DFT results

1. homogeneous gas-phase silylation step MoO2Br2 + SiH4 → MoO2(SiH3)Br + HBr: transition-state theory with Eckart tunneling on r2SCAN-D4//ωB97X-D3(BJ) (remark: not checked against measurements) log10 of the high-pressure-limit rate constant (cm³ molecule⁻¹ s⁻¹) at 100 °C -34.8, log10 of the high-pressure-limit rate constant (cm³ molecule⁻¹ s⁻¹) at 200 °C -30.0, log10 of the high-pressure-limit rate constant (cm³ molecule⁻¹ s⁻¹) at 300 °C -26.9, log10 of the high-pressure-limit rate constant (cm³ molecule⁻¹ s⁻¹) at 400 °C -24.7
2. protolysis reaction TiF4(g) + (CH3)2NNH2(g) → Ti(CH3N(CH3)NH)F3(g) + HF(g): transition-state theory with Eckart tunneling on PW6B95-D3(BJ)//ωB97X-D3(BJ) (remark: the same calculation in ωB97M-V missed its lab check on rates) log10 of the high-pressure-limit rate constant (cm³ molecule⁻¹ s⁻¹) at 100 °C -18.5, log10 of the high-pressure-limit rate constant (cm³ molecule⁻¹ s⁻¹) at 200 °C -17.7, log10 of the high-pressure-limit rate constant (cm³ molecule⁻¹ s⁻¹) at 300 °C -17.1, log10 of the high-pressure-limit rate constant (cm³ molecule⁻¹ s⁻¹) at 400 °C -16.7
3. the gas-phase reaction Ru(dmbd)(CO)2 + cyclo[NHSiH2NHSiH2] → RuH(cyclo[NSiH2NHSiH2])(dmbd)(CO)2, second reactant: a molecular model of a silazane ring of two Si; surface modeled: silicon nitride; dmbd: 2,3-dimethylbutadiene: transition-state theory with Eckart tunneling on PBE0-D3(BJ)//ωB97X-D3(BJ) (remark: not checked against measurements; the pair has a much lower bound form, so the molecule may stay on the site instead; a structure keeps a stray imaginary mode; part of the path wasn't followed, so the barrier may be higher) log10 of the high-pressure-limit rate constant (cm³ molecule⁻¹ s⁻¹) at 100 °C -23.9, log10 of the high-pressure-limit rate constant (cm³ molecule⁻¹ s⁻¹) at 200 °C -22.2, log10 of the high-pressure-limit rate constant (cm³ molecule⁻¹ s⁻¹) at 300 °C -21.0, log10 of the high-pressure-limit rate constant (cm³ molecule⁻¹ s⁻¹) at 400 °C -20.2
4. gas-phase oxidative addition of SiH2Cl2 to CuI to form Cu(SiH2Cl)ClI: transition-state theory with Eckart tunneling on r2SCAN-D4//ωB97X-D3(BJ) (remark: the same calculation in ωB97M-V missed its lab check on rates; needs a change of spin, so may be far slower; may be far slower at low pressure; a path in another spin may be far faster) triplet-channel log₁₀[k∞(100 °C)/(cm³ molecule⁻¹ s⁻¹)] -31.3, triplet-channel log₁₀[k∞(200 °C)/(cm³ molecule⁻¹ s⁻¹)] -27.4, triplet-channel log₁₀[k∞(300 °C)/(cm³ molecule⁻¹ s⁻¹)] -24.8, triplet-channel log₁₀[k∞(400 °C)/(cm³ molecule⁻¹ s⁻¹)] -23.0
5. the gas-phase oxidative addition Ru(cod)(CO)2 + H2 → RuH2(cod)(CO)2, cod: 1,5-cyclooctadiene: transition-state theory with Eckart tunneling on PBE0-D3(BJ)//ωB97X-D3(BJ) (remark: the same calculation in ωB97M-V missed its lab check on rates; in ωB97M-V at 300 °C it's limited by collisions, so only an upper bound; overstated, as the saddle lies below the reactants; may be far slower at low pressure) log10 of the high-pressure-limit rate constant (cm³ molecule⁻¹ s⁻¹) at 100 °C -8.8, log10 of the high-pressure-limit rate constant (cm³ molecule⁻¹ s⁻¹) at 200 °C -8.8, log10 of the high-pressure-limit rate constant (cm³ molecule⁻¹ s⁻¹) at 300 °C -8.8, log10 of the high-pressure-limit rate constant (cm³ molecule⁻¹ s⁻¹) at 400 °C -8.9
6. homogeneous gas reaction WOCl4 + BH3 → WH(BH2O)Cl4 (addition route): transition-state theory with Eckart tunneling on r2SCAN-D4//ωB97X-D3(BJ) (remark: not checked against measurements; may be far slower at low pressure) log10 of the high-pressure-limit rate constant (cm³ molecule⁻¹ s⁻¹) at 100 °C -12.0, log10 of the high-pressure-limit rate constant (cm³ molecule⁻¹ s⁻¹) at 200 °C -12.2, log10 of the high-pressure-limit rate constant (cm³ molecule⁻¹ s⁻¹) at 300 °C -12.2, log10 of the high-pressure-limit rate constant (cm³ molecule⁻¹ s⁻¹) at 400 °C -12.3
7. gas-phase reaction NH3 + SiH(OSiH3)3 → H2 + Si(NH2)(OSiH3)3, second reactant: a molecular model of a hydride; surface modeled: silica: transition-state theory with Eckart tunneling on ωB97M-V//ωB97X-D3(BJ) (remark: not checked against measurements) log10 of the high-pressure-limit rate constant (cm³ molecule⁻¹ s⁻¹) at 100 °C -33.8, log10 of the high-pressure-limit rate constant (cm³ molecule⁻¹ s⁻¹) at 200 °C -29.6, log10 of the high-pressure-limit rate constant (cm³ molecule⁻¹ s⁻¹) at 300 °C -26.8, log10 of the high-pressure-limit rate constant (cm³ molecule⁻¹ s⁻¹) at 400 °C -24.8
8. the gas-phase abstraction Cu(iPr-amd) + OH → Cu(CH3CH(CH3)NC(CH2)NCH(CH3)CH3) + H2O, iPr-amd: N,N'-diisopropylacetamidinate: transition-state theory with Eckart tunneling on PBE0-D3(BJ)//ωB97X-D3(BJ) (remark: not checked against measurements; overstated, as the saddle lies below the reactants; the pair may be trapped as a complex) log10 of the high-pressure-limit rate constant (cm³ molecule⁻¹ s⁻¹) at 100 °C -9.3, log10 of the high-pressure-limit rate constant (cm³ molecule⁻¹ s⁻¹) at 200 °C -9.2, log10 of the high-pressure-limit rate constant (cm³ molecule⁻¹ s⁻¹) at 300 °C -9.2, log10 of the high-pressure-limit rate constant (cm³ molecule⁻¹ s⁻¹) at 400 °C -9.4
9. the gas-phase protolysis Ru(EtCp)(dmpd) + HI → Ru(EtCp)I + Hdmpd, Hdmpd: 2,4-dimethyl-1,3-pentadiene, dmpd: 2,4-dimethylpentadienyl: transition-state theory with Eckart tunneling on PBE0-D3(BJ)//ωB97X-D3(BJ) (remark: the same calculation in ωB97M-V missed its lab check on rates; a far lower saddle may exist) log10 of the high-pressure-limit rate constant (cm³ molecule⁻¹ s⁻¹) at 100 °C -16.8, log10 of the high-pressure-limit rate constant (cm³ molecule⁻¹ s⁻¹) at 200 °C -15.2, log10 of the high-pressure-limit rate constant (cm³ molecule⁻¹ s⁻¹) at 300 °C -15.0, log10 of the high-pressure-limit rate constant (cm³ molecule⁻¹ s⁻¹) at 400 °C -14.8
10. gas-phase reaction Si(CH3)3(N(CH3)2) + SiH(OSiH3)3 → Si(CH3)3(Si(OSiH3)3) + HN(CH3)2, second reactant: a molecular model of a hydride; surface modeled: silica: transition-state theory with Eckart tunneling on ωB97M-V//ωB97X-D3(BJ) (remark: not checked against measurements) log10 of the high-pressure-limit rate constant (cm³ molecule⁻¹ s⁻¹) at 100 °C -42.6, log10 of the high-pressure-limit rate constant (cm³ molecule⁻¹ s⁻¹) at 200 °C -37.0, log10 of the high-pressure-limit rate constant (cm³ molecule⁻¹ s⁻¹) at 300 °C -33.4, log10 of the high-pressure-limit rate constant (cm³ molecule⁻¹ s⁻¹) at 400 °C -30.8
11. abstraction reaction NbI5 + CH3 → NbI4 + CH3I in the gas phase: transition-state theory with Eckart tunneling on ωB97M-V//ωB97X-D3(BJ) (remark: not checked against measurements; overstated, as the saddle lies below the reactants) log10 of the high-pressure-limit rate constant (cm³ molecule⁻¹ s⁻¹) at 100 °C -12.2, log10 of the high-pressure-limit rate constant (cm³ molecule⁻¹ s⁻¹) at 200 °C -12.1, log10 of the high-pressure-limit rate constant (cm³ molecule⁻¹ s⁻¹) at 300 °C -12.1, log10 of the high-pressure-limit rate constant (cm³ molecule⁻¹ s⁻¹) at 400 °C -12.0
12. gas-phase oxidative addition of SiH2Cl2 to Ru(CO)4 to form Ru(SiH2Cl)Cl(CO)4: transition-state theory with Eckart tunneling on PBE0-D3(BJ)//ωB97X-D3(BJ) (remark: the same calculation in ωB97M-V missed its lab check on rates; overstated, as the saddle lies below the reactants; may be far slower at low pressure) log10 of the high-pressure-limit rate constant (cm³ molecule⁻¹ s⁻¹) at 100 °C -15.4, log10 of the high-pressure-limit rate constant (cm³ molecule⁻¹ s⁻¹) at 200 °C -15.4, log10 of the high-pressure-limit rate constant (cm³ molecule⁻¹ s⁻¹) at 300 °C -15.3, log10 of the high-pressure-limit rate constant (cm³ molecule⁻¹ s⁻¹) at 400 °C -15.3
13. reaction of NbI5 with N2H4 to form Nb(NH2NH)I4 and HI in the gas phase: transition-state theory with Eckart tunneling on r2SCAN-D4//ωB97X-D3(BJ) (remark: the same calculation in ωB97M-V missed its lab check on rates; overstated, as the saddle lies below the reactants) log10 of the high-pressure-limit rate constant (cm³ molecule⁻¹ s⁻¹) at 100 °C -9.6, log10 of the high-pressure-limit rate constant (cm³ molecule⁻¹ s⁻¹) at 200 °C -10.6, log10 of the high-pressure-limit rate constant (cm³ molecule⁻¹ s⁻¹) at 300 °C -11.5, log10 of the high-pressure-limit rate constant (cm³ molecule⁻¹ s⁻¹) at 400 °C -12.1
14. gas-phase reaction Hf(CH3O)3Cp + HOSiH2OSiH2OH → Hf(OSiH2OSiH2OH)(CH3O)2Cp + CH3OH, path: direct proton transfer from the second OH; second reactant: a molecular model of a pair of neighbouring silanols; surface modeled: silica: transition-state theory with Eckart tunneling on r2SCAN-D4//ωB97X-D3(BJ) (remark: not checked against measurements; overstated, as the saddle lies below the reactants) log10 of the high-pressure-limit rate constant (cm³ molecule⁻¹ s⁻¹) at 100 °C -10.9, log10 of the high-pressure-limit rate constant (cm³ molecule⁻¹ s⁻¹) at 200 °C -12.5, log10 of the high-pressure-limit rate constant (cm³ molecule⁻¹ s⁻¹) at 300 °C -13.5, log10 of the high-pressure-limit rate constant (cm³ molecule⁻¹ s⁻¹) at 400 °C -14.2
15. gas-phase reaction CH3CH2OH + cyclo[NHSiH2NHSiH2] → CH3CH2OSiH2NHSiH2NH2, second reactant: a molecular model of a silazane ring of two Si; surface modeled: silicon nitride: transition-state theory with Eckart tunneling on PBE0-D3(BJ)//ωB97X-D3(BJ) (remark: not checked against measurements; a structure keeps a stray imaginary mode) log10 of the high-pressure-limit rate constant (cm³ molecule⁻¹ s⁻¹) at 100 °C -18.9, log10 of the high-pressure-limit rate constant (cm³ molecule⁻¹ s⁻¹) at 200 °C -18.2, log10 of the high-pressure-limit rate constant (cm³ molecule⁻¹ s⁻¹) at 300 °C -17.6, log10 of the high-pressure-limit rate constant (cm³ molecule⁻¹ s⁻¹) at 400 °C -17.2
16. gas-phase reaction Si(CH3)3(N(CH3)2) + B(OH)(OSiH3)2 → Si(CH3)3(OB(OSiH3)2) + HN(CH3)2, second reactant: a molecular model of boron's hydroxyl; surface modeled: silica: transition-state theory with Eckart tunneling on PW6B95-D3(BJ)//ωB97X-D3(BJ) (remark: not checked against measurements; part of the path wasn't followed, so the barrier may be higher) log10 of the high-pressure-limit rate constant (cm³ molecule⁻¹ s⁻¹) at 100 °C -22.4, log10 of the high-pressure-limit rate constant (cm³ molecule⁻¹ s⁻¹) at 200 °C -21.2, log10 of the high-pressure-limit rate constant (cm³ molecule⁻¹ s⁻¹) at 300 °C -20.3, log10 of the high-pressure-limit rate constant (cm³ molecule⁻¹ s⁻¹) at 400 °C -19.8
17. ligand redistribution WOCl4(g) + Al(C2H5)3(g) → WO(C2H5)Cl3(g) + Al(C2H5)2Cl(g): transition-state theory with Eckart tunneling on PBE0-D3(BJ)//ωB97X-D3(BJ) (remark: not checked against measurements; overstated, as the saddle lies below the reactants) log10 of the high-pressure-limit rate constant (cm³ molecule⁻¹ s⁻¹) at 100 °C -13.7, log10 of the high-pressure-limit rate constant (cm³ molecule⁻¹ s⁻¹) at 200 °C -14.2, log10 of the high-pressure-limit rate constant (cm³ molecule⁻¹ s⁻¹) at 300 °C -14.5, log10 of the high-pressure-limit rate constant (cm³ molecule⁻¹ s⁻¹) at 400 °C -14.7
18. ligand redistribution HfI4(g) + Si2H6(g) → HfHI3(g) + SiH3SiH2I(g): transition-state theory with Eckart tunneling on r2SCAN-D4//ωB97X-D3(BJ) (remark: not checked against measurements) log10 of the high-pressure-limit rate constant (cm³ molecule⁻¹ s⁻¹) at 100 °C -28.2, log10 of the high-pressure-limit rate constant (cm³ molecule⁻¹ s⁻¹) at 200 °C -25.3, log10 of the high-pressure-limit rate constant (cm³ molecule⁻¹ s⁻¹) at 300 °C -23.4, log10 of the high-pressure-limit rate constant (cm³ molecule⁻¹ s⁻¹) at 400 °C -22.0
19. abstraction SiH2Cl2(g) + H(g) → SiHCl2(g) + H2(g): transition-state theory with Eckart tunneling on ωB97M-V//ωB97X-D3(BJ) log10 of the high-pressure-limit rate constant (cm³ molecule⁻¹ s⁻¹) at 100 °C -12.3, log10 of the high-pressure-limit rate constant (cm³ molecule⁻¹ s⁻¹) at 200 °C -11.8, log10 of the high-pressure-limit rate constant (cm³ molecule⁻¹ s⁻¹) at 300 °C -11.5, log10 of the high-pressure-limit rate constant (cm³ molecule⁻¹ s⁻¹) at 400 °C -11.2
20. the gas-phase ligand exchange MoOCl3 + BH3 → MoH(O)Cl2 + BH2Cl: transition-state theory with Eckart tunneling on PBE0-D3(BJ)//ωB97X-D3(BJ) (remark: not checked against measurements; in ωB97M-V at 300 °C it's limited by collisions, so only an upper bound; overstated, as the saddle lies below the reactants) log10 of the high-pressure-limit rate constant (cm³ molecule⁻¹ s⁻¹) at 100 °C -9.2, log10 of the high-pressure-limit rate constant (cm³ molecule⁻¹ s⁻¹) at 200 °C -9.2, log10 of the high-pressure-limit rate constant (cm³ molecule⁻¹ s⁻¹) at 300 °C -9.1, log10 of the high-pressure-limit rate constant (cm³ molecule⁻¹ s⁻¹) at 400 °C -9.2
21. the gas-phase reaction MoOF4 + SiH(NH2)3 → MoH(OSi(NH2)3)F4, second reactant: a molecular model of a hydride on nitride; surface modeled: silicon nitride: transition-state theory with Eckart tunneling on PW6B95-D3(BJ)//ωB97X-D3(BJ) (remark: not checked against measurements; another of the model's groups binds in the highest saddle, which may lie too low) log10 of the high-pressure-limit rate constant (cm³ molecule⁻¹ s⁻¹) at 100 °C -23.2, log10 of the high-pressure-limit rate constant (cm³ molecule⁻¹ s⁻¹) at 200 °C -21.7, log10 of the high-pressure-limit rate constant (cm³ molecule⁻¹ s⁻¹) at 300 °C -20.7, log10 of the high-pressure-limit rate constant (cm³ molecule⁻¹ s⁻¹) at 400 °C -20.0
22. reaction of NbCl5 with HI to form NbCl4I and HCl in the gas phase: transition-state theory with Eckart tunneling on CCSD(T)//ωB97X-D3(BJ) (remark: the same calculation in ωB97M-V missed its lab check on rates; its basis overbinds saddles with such heavy atoms, so the barrier is probably too low) log10 of the high-pressure-limit rate constant (cm³ molecule⁻¹ s⁻¹) at 100 °C -16.8, log10 of the high-pressure-limit rate constant (cm³ molecule⁻¹ s⁻¹) at 200 °C -16.0, log10 of the high-pressure-limit rate constant (cm³ molecule⁻¹ s⁻¹) at 300 °C -15.5, log10 of the high-pressure-limit rate constant (cm³ molecule⁻¹ s⁻¹) at 400 °C -15.0
23. gas-phase abstraction Si(CH3)3(N(CH3)2) + H → Si(CH3)3(N(CH2)(CH3)) + H2: transition-state theory with Eckart tunneling on PBE0-D3(BJ)//ωB97X-D3(BJ) log10 of the high-pressure-limit rate constant (cm³ molecule⁻¹ s⁻¹) at 100 °C -10.6, log10 of the high-pressure-limit rate constant (cm³ molecule⁻¹ s⁻¹) at 200 °C -10.6, log10 of the high-pressure-limit rate constant (cm³ molecule⁻¹ s⁻¹) at 300 °C -10.5, log10 of the high-pressure-limit rate constant (cm³ molecule⁻¹ s⁻¹) at 400 °C -10.5
24. the gas-phase protolysis MoO2F2 + HI → MoO2FI + HF: transition-state theory with Eckart tunneling on PW6B95-D3(BJ)//ωB97X-D3(BJ) (remark: the same calculation in ωB97M-V missed its lab check on rates) log10 of the high-pressure-limit rate constant (cm³ molecule⁻¹ s⁻¹) at 100 °C -20.2, log10 of the high-pressure-limit rate constant (cm³ molecule⁻¹ s⁻¹) at 200 °C -18.8, log10 of the high-pressure-limit rate constant (cm³ molecule⁻¹ s⁻¹) at 300 °C -17.8, log10 of the high-pressure-limit rate constant (cm³ molecule⁻¹ s⁻¹) at 400 °C -17.0